A (010)-oriented surface of orthorhombic Pb3SeTe2 in Pmmn, #59 (9.5 Å thick) was studied in HSE12, where its VBM depth below vacuum equals 4.9 eV.

Within GGA-PBEsol, monoclinic V4O9Br in Cm, #8 (dopants close together) is found to have a total spin moment per cell of 2 μ_B and a maximum local spin moment of 0.358 μ_B.

Within HSE, the (010) surface of Fe2PtNi4 in Cm (6.4 Å film) (remark: doubtful: it includes the strain energy of another functional's geometry) is found to have a surface energy γ of 2.0 J m⁻².

A neutral Cl vacancy (site 2 of 2) in KNa2LaCl6 in R3 (30-atom cell) was studied in GGA-PBEsol, where its total spin moment per cell equals 1 μ_B and its maximum local spin moment equals 0.190 μ_B.

Within GGA-PBEsol, a (001)-oriented surface of tetragonal K2CdGeSe4 in I-42m, #121 (13.6 Å thick) is found to have a surface energy γ of 0.7 J m⁻².

In experiments on LaPtSi (tI12, I41md), the band gap is 0 eV (a metal, no gap). orthorhombic LaPtSi in Fdd2, #43 was studied in GGA-PBEsol, where its computed Eg equals 0.0 eV.

Within r²SCAN, a neutral vacant Ta site (Va_Ta) (site 2 of 3) in tetragonal Ta3Mo in I4/mmm, #139 (simulation box of 32 atoms) is found to have a mean radial displacement of the defect's first coordination shell (positive outward) of -0.056 Å and a maximum host-atom displacement Δr_max of 0.148 Å.

Within DD-r2SCANH, a neutral vacant In site (Va_In) (site 2 of 6) in trigonal In3GaSe2S2 in P3m1, #156 (simulation box of 48 atoms) (remark: doubtful) is found to have a total spin moment per cell of 0.500 μ_B and a maximum local spin moment of 0.109 μ_B.